Simulation summary

I elimination from adsorbed SiH₂I₂ to adsorbed SiH₂I on Si-terminated TaSi₂(10-12) already carrying 6.5 I/nm², 1.53 nm² cell by rev-vdW-DF2 (remark: the barrier may be far too high, as the path may not begin at the reactant's lowest pose; the layer rearranges into a higher form than its reference, and a lower one may exist; the search may have missed a lower arrangement of the layer) → iodine-silicon distance in the activated complex (bond being broken) 3.01 Å, modulus of the imaginary harmonic frequency of the transition structure on a rigid slab 7 1/cm, net adsorbate charge at the transition state from Bader analysis -0.33 e, ΔZPE‡ (forward) -0.03 eV